{"compound": "Co", "space_group": "No. 225", "system": "atomic chlorine adsorbed on the (111) surface, unreconstructed vicinal (332), close-packed B-type steps (triangular microfacet), terrace width 11.3 Å, one Cl per 7.3 Å of step length, Cl in an fcc site at the step, bound to 2 step-edge and 1 terrace Co", "method": "r2SCAN+rVV10 on rescaled PBEsol geometries", "Cl magnetic moment [μB]": 0.1}